When C₄H₂₁NO₆ (P2₁/m) is calculated with HSE06+D3(BJ), the computed band gap is 6.12 eV.
When PtFeRuV (Pmmm) is calculated with PBEsol+SOC (remark: doubtful), the net moment is 0.45 μB per atom.
We ran r²SCAN on Cd₆HgS₃Se₄ (R3m) and found that its volume is 22.0 Å³ per atom.
When FeNi (P4/mmm) (on the lattice of FePt) is calculated with LDA, the computed band gap is 0.00 eV.
We ran LAK on InGa6As6Sb (R3m) (at 4 GPa) and found that its computed smallest direct gap is 0.581 eV.
When SnGe2SiO8 (Cmmm) (-1.6% uniaxial strain along [010]) is calculated with r²SCAN, the longest distance from Ge to its first shell of neighbours is 1.906 Å and the mean transverse strain is 0.182 %.
We ran EAM (force field) on Ag5Pd3Al (Imm2) (-2.4% biaxial strain in the (010) plane) and found that its volume is 15.7 Å³ per atom.
We ran PBEsol+DMFT on TiWS2Se2 (P-3m1) and found that its computed band gap is 0.00 eV.